- Ta2NbRu3GeSi2 [Amm2, no. 38]: r2SCAN volume per atom 15 Å^3/atom
- CuSbTe [Pnma, no. 62]: r2SCAN volume per atom 28 Å^3/atom
- Ta2V2CN3 [P3m1, no. 156]: r2SCAN volume per atom 12 Å^3/atom
- CaYAuSn [F-43m, no. 216]: r2SCAN volume per atom 25 Å^3/atom
- InSbSe [Cm]: PET-OMat-S+D3(BJ) (machine-learned potential) volume per atom 33 Å^3/atom
- Ti3VN4 [Pm-3m]: LDA (remark: doubtful) volume per atom 9 Å^3/atom
- TiSi3C4 [Cm, no. 8]: r2SCAN volume per atom 11 Å^3/atom
- MnIr3 [P6_3/mmc, no. 194]: PBEsol (remark: not the ground state) volume per atom 13 Å^3/atom
- SrLa2Cu6 [P6/mmm, no. 191]: PET-OMAD-S (machine-learned potential) (remark: doubtful: it relaxed to a cell whose proportions differ from the given one's by over 8%) volume per atom 20 Å^3/atom
- Ir2Co4Ni [Imm2, no. 44]: PET-OMat-S (machine-learned potential) volume per atom 12 Å^3/atom
- ordered CdS0.2Te0.8 [I4/m, no. 87]: r2SCAN volume per atom 27 Å^3/atom
- U2Pt2Sn [P4/mbm, no. 127]: PBEsol volume per atom 21 Å^3/atom